Simulation summary

Calculations on the CdGeS4Tl2 (0 0 1) surface in I-42m, #121 (16.2 Å film) with MGGAC (remark: doubtful) yield a work function φ of 5.68 eV.

Calculations on the Ag5Al2 (1 1 0) surface in I4/mmm, #139 (6.5 Å film) with r²SCAN yield a γ_surf of 1.01 J/m^2.

With PBEsol+DMFT, we obtain for InRhBr6 in C2 a largest screened d-shell local moment in the paramagnetic phase of 0.026 μB and a highest instantaneous on-site magnetic moment of the d electrons of 1.131 μB.

With PET-MAD-S 1.6 (machine-learned potential), we obtain for Cu substituting for Ru (site 2 of 3) in Ru5Rh2Al7 in P2/m (1 in 10) a substitution energy of 0.14 eV.

Calculations on Si replacing Al (site 6 of 6) in Al6Cu2NiPt in P3m1, #156 (1 in 24) with HSE06 yield a DOS within ~0.4 eV of EF of 0.155 states/eV per atom.

With SCAN+rVV10, we obtain for Br replacing Se (site 3 of 3) in BSc6Se5 in C2/m, #12 (1 in 15) a DOS within ~0.4 eV of EF of 0.446 states/eV per atom.

With PBEsol, we obtain for a (010) film of TaWSi (about 9 Å thick ({100} on the underlying tetragonal axes), with Nb for the outermost Ta) a DOS within ~0.2 eV of EF of 0.895 states/eV per atom.

Calculations on the As3B2In2P (0 1 0) surface in Cm, #8 (3.7 Å film) with HSE06 (remark: doubtful: it includes the strain energy of another functional's geometry) yield a γ_surf of 0.20 J/m^2.

Calculations on Li2MgSe4Si in I-42m, #121 with optB88-vdW yield a bulk modulus K of 38 GPa.

With r²SCAN, we obtain for the (111) surface of Ca2RuH6 in Fm-3m (16.4 Å film) an ionization potential of 4.07 eV.

With PBE0@PBE, we obtain for the anti-CdCl2-type cesium oxide (11-20) surface in R-3m, #166 (6.2 Å film) an ionization potential of 3.79 eV.

Calculations on the ordered AgCl0.5Br0.5 (1 0 0) surface in Fmm2, #42 (11.2 Å film) with HSE06 yield a computed lowest direct band-gap energy E_dir of 3.024 eV.

With PBEsol, we obtain for BiCsF6Hg in P312, #149 a GH of 6.47 GPa, a VRH-averaged elastic modulus E of 17.59 GPa, a c11 of 41.60 GPa, a c12 of 30.43 GPa and a c13 of 14.52 GPa.

With HLE16, we obtain for the Cl6GeRbV (11-20) surface in P312, #149 (6.5 Å film) a computed bandgap energy of 0.95 eV.

Calculations on the ordered LiTe0.5S1.5 (0 1 0) surface in P21/c, #14 (17.0 Å film) with TASK yield a conduction band minimum below the vacuum level of 5.38 eV.

With r²SCAN, we obtain for Ag3BaIn in I4mm, #107 a ΔHf of -0.25 eV/atom.

Calculations on the neutral Se self-interstitial in Cu3O2Se2Sr2 in I4/mmm, #139 (36-atom cell) with PBEsol (remark: doubtful: a missing or small moment may come from starting with too little spin, or none) yield a DOS within ~0.4 eV of EF of 0.307 states/eV per atom.

With r2SCAN0, we obtain for Si substituting for In (next to 3 P and 1 Sb) in In2Al4P3Sb3 in P3m1 (1 in 8) (remark: doubtful) a M_tot per cell of 0.000 μB and a largest atomic spin magnetic moment of 0.002 μB.

Calculations on As3BeMgPSi2 in P1, #1 with optB86b-vdW yield a conduction-band effective mass of 0.40 m_0.

Calculations on the neutral Si self-interstitial in langasite-type Ba3Fe3O14Si2Ta (46-atom cell) with BEEF-vdW (remark: not the ground state) yield a M_tot per cell of 26 μB and a largest atomic spin magnetic moment of 3.712 μB.

With mBEEF, we obtain for L12 Ni3Fe in Pm-3m a DOS within ~0.4 eV of EF of 0.649 states/eV per atom, a spin polarization ratio near the Fermi energy of -62.39 % and a largest atomic spin magnetic moment of 3.169 μB. As measured, it has an ordered moment of 3.1 μB (single crystal, for Fe, 300 K, atomically ordered, neutron scattering).

With r²SCAN, we obtain for a two-dimensional structure of AlCl6Co a conduction band minimum below the vacuum level of 5.49 eV.

Calculations on Fe2Rh3Cu in P-3m1 with r²SCAN yield a magnetization M of 1.56 μB per atom.

With PBEsol, we obtain for Cu replacing Ge (next to 4 Ge, 1 Nb, 5 Si and 4 Ti) in Ge5NbSi3Ti3 in P2, #3 (1 in 15) a substitution energy of 0.98 eV.

Calculations on Zn substituting for Si in orthorhombic BeSiN2 in Pna21 (1 in 8) with r²SCAN yield a M_tot per cell of 2 μB and a largest atomic spin magnetic moment of 0.370 μB.

With r²SCAN, we obtain for ordered Cd0.6Hg0.4S0.6Se0.4 in C2, #5 a lattice parameter a of 13.40 angstrom, a unit-cell edge length b of 5.999 angstrom and a unit-cell parameter c of 9.480 angstrom.

Calculations on ordered CuZn0.5Cd0.5GaS3 in P1, #1 with HSE06 yield a GH of 31.53 GPa, a VRH-averaged elastic modulus E of 82.53 GPa, an E_mix (ref. CuCdGaS3 and CuZnGaS3, both Cm) of -1.614 meV/atom, a VRH Poisson's ratio of 0.309, a longitudinal wave speed cL in a polycrystal of 5.106 km/s and a S-wave velocity of the polycrystalline material of 2.685 km/s.

With LDA, we obtain for a two-dimensional structure of CdCl2 (cadmium chloride) in R-3m, #166 (2 layers) (remark: doubtful) a hole conductivity effective mass (directional harmonic mean) of 1.051 m_0.

With AM05, we obtain for a neutral vacant Sn site (4-fold site) in Ca2Rh4SbSn3 in P-4m2, #115 (30-atom cell) a DOS within ~0.4 eV of EF of 0.543 states/eV per atom.

With HSEsol, we obtain for the AgBaBi (11-20) surface in P63/mmc, #194 (4.9 Å film) an ionization potential of 3.96 eV.

Calculations on CSi7 in I-42m, #121 with HSE06 yield a computed lowest direct band-gap energy E_dir of 0.964 eV.

Calculations on a neutral vacant Ir site (site 2 of 2) in BaIr in P63/mmc, #194 (32-atom cell, Ir-rich) with HSE06 (remark: doubtful: it includes the strain energy of another functional's geometry) yield an energy of formation of 1.04 eV.